Simulation summary

| crystal | space group | case | measured | method | remark | electron affinity [eV] |
|---|---|---|---|---|---|---|
| monoclinic Hf2SnS6 | C2/m, #12 | isolated sheet, 1L | - | r2SCAN+D3(BJ) | - | 5.4 |
| In2GaAs2Sb | Imm2 | (010) surface, 6.4 Å film | - | GGA-PBEsol | - | 4.4 |
| cubic K3SbS4 (potassium thioantimonate) | I-43m, #217 | (001) surface, t_film = 15.3 Å | - | GGA-PBEsol | - | 3.7 |
| CdI2-type platinum dioxide | - | isolated sheet, 3L | - | r2SCAN+D3(BJ) | - | 5.5 |
| monoclinic Ga4GeS8 (110) surface | C2/m, #12 | t_film = 7.0 Å | - | GGA-PBE | doubtful: the cells may differ in a second way, such as a distortion that only some of them made, so their differences needn't come from the stated change | 4.5 |
| orthorhombic CuGaS2 (copper gallium sulfide) | Pmn21, #31 | (100) surface, t_film = 7.5 Å | - | GGA-PBE | - | 4.1 |
| Ta2O5 | Pmmn | (010) surface, 19.7 Å film | Ta2O5 (phase not stated): electron affinity 3.3 eV | GGA-PBEsol | - | 4.9 |
| Mo2S3Se | Pm | sheet, 2 layers | - | PBE+D3(BJ) | doubtful | 4.2 |
| monoclinic ordered LiGa0.5Al0.5O2 (010) surface | C2/m, #12 | t_film = 5.7 Å | - | GGA-PBEsol | - | 3.1 |
| GeS2 | P42/nmc | sheet, 1 layer | - | r2SCAN+rVV10 | - | 4.1 |
| K2PtC2 | - | (11-20) film, about 10 Å thick (on the ordered crystal's own axes), with Cs for the outermost K | - | GGA-PBEsol | - | 1.1 |
| vacancy-ordered double perovskite cesium hexachloromolybdate(IV) | - | (111) surface, t_film = 6.1 Å | - | r2SCAN meta-GGA | - | 5.1 |